Compound, Space group, Case, Functional, Remark, Result
OII-HfO₂, -, "+2.4% (001) biaxial strain, out-of-plane dimension fixed", PET-MAD-S 1.6 (machine-learned potential), -, energy relative to the unstrained structure 19.97 meV atom⁻¹; mean in-plane stress (negative in compression) 12.67 GPa
8H-ZnS, -, (101̄0) in-plane biaxial strain of -2.4%, r2SCAN, -, energy relative to the unstrained structure 10.11 meV atom⁻¹; mean in-plane stress (negative in compression) -3.493 GPa
HgSrSi, "P6₃/mmc, No. 194", +1.6% [0001] uniaxial strain, LDA, -, "energy relative to the unstrained structure 1.250 meV atom⁻¹; uniaxial stress (+ tensile, − compressive) 1.048 GPa"
hexagonal ZnSe, -, +1% [112̄0] uniaxial strain, rMS-RPBEl, -, "energy relative to the unstrained structure 0.561 meV atom⁻¹; uniaxial stress (+ tensile, − compressive) 0.715 GPa"
Al₃InAs₂Sb₂, "R3m, No. 160", (0001) in-plane biaxial strain of +1.5%, r2SCAN, -, energy relative to the unstrained structure 4.902 meV atom⁻¹; mean in-plane stress (negative in compression) 1.860 GPa
KGeO₆I, "P312, No. 149", +2.4% [11̄00] uniaxial strain, r2SCAN+D3(BJ), -, "energy relative to the unstrained structure 4.045 meV atom⁻¹; uniaxial stress (+ tensile, − compressive) 3.755 GPa"
Hf₂N₂S, "Immm, No. 71", "-3.6% [010] uniaxial strain, lateral dimensions fixed", r2SCAN, -, "energy relative to the unstrained structure 21.71 meV atom⁻¹; uniaxial stress (+ tensile, − compressive) -11.81 GPa"
GaLi₂, "Cmcm, No. 63", +2% [010] uniaxial strain, PET-MAD-S 1.6 (machine-learned potential), -, "energy relative to the unstrained structure 0.677 meV atom⁻¹; uniaxial stress (+ tensile, − compressive) 0.667 GPa"
GaN, -, (112̄0) in-plane biaxial strain of +3%, GFN1-xTB (tight binding), -, energy relative to the unstrained structure 13.84 meV atom⁻¹; mean in-plane stress (negative in compression) 5.455 GPa
TlK₂Cl₃, "Immm, No. 71", (100) in-plane biaxial strain of +1.5%, LDA, -, energy relative to the unstrained structure 1.664 meV atom⁻¹; mean in-plane stress (negative in compression) 0.601 GPa
Cd2HgZnSe3S, Pmm2, +1.2% biaxial strain in the (001) plane, PBEsol, -, energy relative to the unstrained structure 1.131 meV atom⁻¹; mean in-plane stress (negative in compression) 0.579 GPa
GaSn₂CuO₄, "C2/m, No. 12", +1% [001] uniaxial strain, r2SCAN, -, "energy relative to the unstrained structure 0.736 meV atom⁻¹; uniaxial stress (+ tensile, − compressive) 1.669 GPa"
AlB₂N₃, "I4̄m2, No. 119", "+1% (001) biaxial strain, out-of-plane dimension fixed", r2SCAN, -, energy relative to the unstrained structure 2.965 meV atom⁻¹; mean in-plane stress (negative in compression) 7.026 GPa
In₄AsPSb₂, "I4̄, No. 82", -1% [001] uniaxial strain, LDA, -, "energy relative to the unstrained structure 0.433 meV atom⁻¹; uniaxial stress (+ tensile, − compressive) -0.443 GPa"
Si₅C, "P3m1, No. 156", (0001) in-plane biaxial strain of +1.6%, MACE-MPA-0 (machine-learned potential), -, energy relative to the unstrained structure 3.863 meV atom⁻¹; mean in-plane stress (negative in compression) 2.262 GPa
Sr₂SeH₂, "I4/mmm, No. 139", "[110], [001] shear strain component = +2.25%", LDA, -, energy relative to the unstrained structure 0.638 meV atom⁻¹; tangential stress 0.485 GPa
PtPd2, Cmcm, -4.5% uniaxial strain along [001], EAM (force field), -, "energy relative to the unstrained structure 10.44 meV atom⁻¹; uniaxial stress (+ tensile, − compressive) -4.609 GPa"
In₉Al₃Ru₄, "P1, No. 1", (001) in-plane biaxial strain of +2.4%, SevenNet-l3i5 (machine-learned potential), -, energy relative to the unstrained structure 8.068 meV atom⁻¹; mean in-plane stress (negative in compression) 2.388 GPa
tetragonal PdO, P42/mmc, +1% uniaxial strain along [001], r2SCAN0, -, "energy relative to the unstrained structure 1.174 meV atom⁻¹; uniaxial stress (+ tensile, − compressive) 2.818 GPa"
AlSb, P63/mmc, -2% biaxial strain in the (0001) plane, HSEsol, doubtful, energy relative to the unstrained structure 7.974 meV atom⁻¹
tetragonal scheelite VBiO₄, -, +2% [001] uniaxial strain, r2SCAN+D3(BJ), -, "energy relative to the unstrained structure 1.964 meV atom⁻¹; uniaxial stress (+ tensile, − compressive) 2.475 GPa"
PtSn₂S₄Se₂, "C2/m, No. 12", "+1% (100) biaxial strain, out-of-plane dimension fixed", rVV10, -, energy relative to the unstrained structure 1.681 meV atom⁻¹; mean in-plane stress (negative in compression) 1.127 GPa
SnGe₃S₄, "Pm, No. 6", (001) in-plane biaxial strain of -1.2%, rVV10, -, energy relative to the unstrained structure 1.863 meV atom⁻¹; mean in-plane stress (negative in compression) -1.109 GPa
AlIrTiMg, "F4̄3m, No. 216", (001) in-plane biaxial strain of +1.6%, r2SCAN, -, energy relative to the unstrained structure 4.238 meV atom⁻¹; mean in-plane stress (negative in compression) 2.945 GPa
BeZnSTe, R3m, -0.8% uniaxial strain along [0001], PBEsol, -, "energy relative to the unstrained structure 0.588 meV atom⁻¹; uniaxial stress (+ tensile, − compressive) -0.976 GPa"
SnSr₂O₄, "Cmce, No. 64", (100) in-plane biaxial strain of -2%, mBEEF, -, energy relative to the unstrained structure 9.774 meV atom⁻¹; mean in-plane stress (negative in compression) -5.242 GPa
Cr3N, P6322, -1.5% biaxial strain in the (0001) plane, PET-OMat-S (machine-learned potential), -, energy relative to the unstrained structure 5.571 meV atom⁻¹; mean in-plane stress (negative in compression) -6.071 GPa
Sr₂CN₂F₂, "P3̄m1, No. 164", -1% [11̄00] uniaxial strain, r2SCAN, -, "energy relative to the unstrained structure 0.371 meV atom⁻¹; uniaxial stress (+ tensile, − compressive) -0.706 GPa"
Si₂CGe, "I4̄2d, No. 122", "-2.25% (001) biaxial strain, out-of-plane dimension fixed", GFN1-xTB (tight binding), -, energy relative to the unstrained structure 15.21 meV atom⁻¹; mean in-plane stress (negative in compression) -7.056 GPa
Al₆P₅As, "P4̄m2, No. 115", +0.8% [001] uniaxial strain, PBEsol, -, "energy relative to the unstrained structure 0.322 meV atom⁻¹; uniaxial stress (+ tensile, − compressive) 0.654 GPa"
In₃Zn₃Co₃Zr₂Hf, "Imm2, No. 44", (001) in-plane biaxial strain of +0.5%, r2SCAN+SOC, -, energy relative to the unstrained structure 0.268 meV atom⁻¹; mean in-plane stress (negative in compression) 0.542 GPa
K2NiF4-type Ca₂SiO₄, -, +1.6% [110] uniaxial strain, r2SCAN, -, "energy relative to the unstrained structure 2.498 meV atom⁻¹; uniaxial stress (+ tensile, − compressive) 4.647 GPa"